Crystal & Case & Functional & E(ε) − E(0) [meV per atom] & Tangential stress [GPa] \\
\hline
zinc-blende SiGe & [001], [110] shear strain component = +3.6% & r2SCAN & 6.683 & 2.782 \\